compound & theory & average DOS within approximately ±0.2 eV of the Fermi level [states/eV per atom] \\
\hline
C15b MgYNi$_{4}$ & r²SCAN & 0.760 \\